ordered Ba₀.₅Sr₀.₅SeO₄ in R-3
functional: r²SCAN
field gradient Vzz (Ba): -6.28 ×10²¹ V/m²
field gradient's asymmetry (Ba): 0.00
quadrupole coupling size (Ba): 35.8 MHz
highest NQR line (Ba): 17.9 MHz
field gradient Vzz (Sr): -1.21 ×10²¹ V/m²
field gradient's asymmetry (Sr): 0.00

CuAu₃Ga₂ in Pmmn
functional: r²SCAN
electrons per atom (filled shells, Cu 3d): 9.8
band centre from the Fermi level (filled shells, Cu 3d): -2.53 eV
electrons per atom (filled shells, Au 5d): 9.6
band centre from the Fermi level (filled shells, Au 5d): -5.04 eV
electrons per atom (filled shells, Ga 4s): 1.3
band centre from the Fermi level (filled shells, Ga 4s): -6.48 eV

Mn₂Ga₂Sn in C2/m
functional: r²SCAN
plasma frequency: 3.19 eV
rms Fermi velocity: 4.60 ×10⁵ m/s
resistivity times mean free path: 23.5 ×10⁻¹⁶ Ω m²
lowest plasma frequency: 2.60 eV
highest plasma frequency: 3.46 eV
resistivity times mean free path along best axis: 20.2 ×10⁻¹⁶ Ω m²

Li₃CeS₃ in R-3
functional: r2SCAN shifted to the HSE06 gap
refractive index at long wavelengths: 1.95
electronic permittivity: 3.80
refractive index at 589 nm: 1.99
birefringence at long wavelengths: 0.015
birefringence at 589 nm: 0.014
Abbe number: 31

iron digermanide in C2/m
functional: r²SCAN
resistivity times mean free path along worst axis: 49.8 ×10⁻¹⁶ Ω m²

Ca12Cu6Ga in Im-3
functional: r²SCAN
interband ε2 (0.5 eV): 112
interband ε2 (0.75 eV): 60
interband ε2 (1 eV): 26
interband ε2 (1.25 eV): 14
interband ε2 (1.5 eV): 15
interband ε2 (2 eV): 12

Mg₂CdP₂ in P3m1
functional: HSE06
calculated band gap: 1.4 eV

Pd7AgSb2 in I4/mmm
functional: r²SCAN
plasma frequency: 4.98 eV
rms Fermi velocity: 7.04 ×10⁵ m/s
resistivity times mean free path: 15.0 ×10⁻¹⁶ Ω m²
lowest plasma frequency: 4.58 eV
highest plasma frequency: 5.69 eV
resistivity times mean free path along best axis: 12.1 ×10⁻¹⁶ Ω m²